{"compound": "bare m-HfO2(-111) surface", "system": "Cl atom (bonded to Hf of the surface) of the adsorbed product of the step SiCl3* → SiCl2* + Cl* (earlier: Si2Cl6 dissociates at its bond to SiCl3; SiCl3 = trichlorosilyl), adsorbate coverage of 0.76 per nm²", "method": "PBEsol ΔSCF on r2SCAN+rVV10 geometries", "remark": "not checked against measurements; the product may have lower forms", "core-level Cl 2p3/2 binding-energy shift (relative to Cl bonded to Si in gaseous Si2Cl6) [eV]": -3.29}